DFT results

According to rev-vdW-DF2, PtZnO₂ (#129) (-0.75% isotropic strain within the (001) plane) has a strain-induced change in total energy of 2.360 meV/atom and a ⟨σ∥⟩ (tension positive) of -3.890 GPa.